We ran LDA on yttrium zinc hafnium oxide (Y2ZnHfO6) (space group C2/m) (remark: doubtful: it includes the strain energy of another functional's geometry) and found that its formation energy from the elements is -3.37 eV/atom.
We ran PBEsol on BaCaPb intermetallic (space group P4/nmm) and found that its formation energy from the elements is -0.62 eV/atom.
When GaB2As3 (space group Imm2) is calculated with optB88-vdW (remark: doubtful: it includes the strain energy of another functional's geometry), the formation energy from the elements is -0.01 eV/atom.
When platinum germanide (Pt2Ge3) (space group P-3m1) is calculated with r2SCAN, the formation energy from the elements is -0.19 eV/atom.
We ran SOGGA11 on Ni4In3 intermetallic (space group I4/mmm) and found that its formation energy from the elements is -0.03 eV/atom.
When Ga4N2PAs (space group Pmm2) is calculated with SG4 (remark: doubtful: it includes the strain energy of another functional's geometry), the formation energy from the elements is 0.22 eV/atom.
We ran HSE06 on WRu2Zn (space group Fm-3m) and found that its formation energy from the elements is -0.26 eV/atom.
When NiAg8 (space group I4/mmm) is calculated with WC (remark: doubtful: it includes the strain energy of another functional's geometry), the formation energy from the elements is 0.08 eV/atom.
We ran LDA on Ta2Ir2Zn (space group P4/mbm) (remark: doubtful: it includes the strain energy of another functional's geometry) and found that its formation energy from the elements is -0.31 eV/atom.
We ran r2SCAN on vanadium molybdenum manganese silicide (VMo2Mn6Si3) (space group C2/m) and found that its formation energy from the elements is -0.15 eV/atom.
We ran rev-vdW-DF2 on tungsten triselenide (WSe3) (space group P4/mbm) and found that its formation energy from the elements is 0.10 eV/atom.
When Al3PtCu4 (space group P2/m) is calculated with PBEsol, the formation energy from the elements is -0.32 eV/atom.
We ran r2SCAN on Ti4PdCu intermetallic (space group P4/mmm) and found that its formation energy from the elements is -0.29 eV/atom.
We ran r2SCAN on MgYPd (space group Pnma) and found that its formation energy from the elements is -0.71 eV/atom.
We ran HSE06 on Mo4Pt5Pd intermetallic (space group P4/mmm) and found that its formation energy from the elements is -0.29 eV/atom.
We ran PBEsol on Ti5Ga2C3 (space group R-3m) and found that its formation energy from the elements is -0.87 eV/atom.